Simulation summary

GaP:C (F-43m, N_C = 3.9×10²⁰ cm⁻³, 1.56% of Ga sites), periodic array of neutral dopants, at the undoped r2SCAN lattice, site symmetry -43m / r2SCAN (remark: not checked against measurements) / average distance from C to its nearest neighbors: 2.034 angstrom / C off-centering distance: 0.00 angstrom / mean undoped-host bond length at the substitution site: 2.361 angstrom